SnPd₂BaSb (#11) by r2SCAN → field gradient Vzz (Sb) 7.01 ×10²¹ V/m², field gradient's asymmetry (Sb) 0.11, quadrupole coupling size (Sb) 92.0 MHz, highest NQR line (Sb) 27.5 MHz
Hf₃ScS₆ (#12) by r2SCAN → field gradient Vzz (Sc) 2.24 ×10²¹ V/m², field gradient's asymmetry (Sc) 0.08, quadrupole coupling size (Sc) 11.9 MHz, highest NQR line (Sc) 2.55 MHz
Ba2Ca(BO3)2 (R-3m) by r2SCAN → field gradient Vzz (Ba) 18.0 ×10²¹ V/m², field gradient's asymmetry (Ba) 0.00, quadrupole coupling size (Ba) 103 MHz, highest NQR line (Ba) 51.4 MHz, field gradient Vzz (Ca) -1.26 ×10²¹ V/m², field gradient's asymmetry (Ca) 0.00
Ba3Ce2ThAs6 (C2/m) by r2SCAN+rVV10 → field gradient Vzz (Th) 9.60 ×10²¹ V/m², field gradient's asymmetry (Th) 0.01, quadrupole coupling size (Th) 722 MHz, highest NQR line (Th) 216 MHz
NiFeLaAs₂ (#119) by r2SCAN → field gradient Vzz (Ni) 0.28 ×10²¹ V/m², field gradient's asymmetry (Ni) 0.19, quadrupole coupling size (Ni) 1.09 MHz, highest NQR line (Ni) 0.547 MHz, field gradient Vzz (As) 5.89 ×10²¹ V/m², field gradient's asymmetry (As) 0.32
trigonal BaSi2 (P-3m1) by r2SCAN → field gradient Vzz (Ba) -2.16 ×10²¹ V/m², field gradient's asymmetry (Ba) 0.00, quadrupole coupling size (Ba) 12.3 MHz, highest NQR line (Ba) 6.17 MHz, field gradient Vzz (Si) -2.75 ×10²¹ V/m², field gradient's asymmetry (Si) 0.00
PbAgI₃ (#36) by r2SCAN+rVV10 → field gradient Vzz (Ag) -1.61 ×10²¹ V/m², field gradient's asymmetry (Ag) 0.41, field gradient Vzz (Pb) -5.53 ×10²¹ V/m², field gradient's asymmetry (Pb) 0.59
PuBi₃K₃S₈ (#166) by r2SCAN+rVV10 → field gradient Vzz (K) -1.57 ×10²¹ V/m², field gradient's asymmetry (K) 0.26, quadrupole coupling size (K) 2.29 MHz, highest NQR line (K) 1.16 MHz, field gradient Vzz (Bi) 5.11 ×10²¹ V/m², field gradient's asymmetry (Bi) 0.95
ZnFe₂Y₅ (#140) by r2SCAN → field gradient Vzz (Fe) -4.84 ×10²¹ V/m², field gradient's asymmetry (Fe) 0.44, field gradient Vzz (Zn) 0.99 ×10²¹ V/m², field gradient's asymmetry (Zn) 0.32, quadrupole coupling size (Zn) 2.93 MHz, highest NQR line (Zn) 0.861 MHz
chalcopyrite copper iron disulfide by r2SCAN → field gradient Vzz (Cu) 0.87 ×10²¹ V/m², field gradient's asymmetry (Cu) 0.00, quadrupole coupling size (Cu) 4.63 MHz, highest NQR line (Cu) 2.32 MHz, field gradient Vzz (Fe) 0.097 ×10²¹ V/m², field gradient's asymmetry (Fe) 0.00
Pa₂O₂Se₂S (#166) by r2SCAN+rVV10 → field gradient Vzz (O) -2.80 ×10²¹ V/m², field gradient's asymmetry (O) 0.00, quadrupole coupling size (O) 1.73 MHz, highest NQR line (O) 0.519 MHz, field gradient Vzz (Se) 8.60 ×10²¹ V/m², field gradient's asymmetry (Se) 0.00
CaIr2GeSi (I4mm) by r2SCAN → field gradient Vzz (Ca) -2.25 ×10²¹ V/m², field gradient's asymmetry (Ca) 0.00, quadrupole coupling size (Ca) 2.22 MHz, highest NQR line (Ca) 0.475 MHz, field gradient Vzz (Ge) 0.92 ×10²¹ V/m², field gradient's asymmetry (Ge) 0.00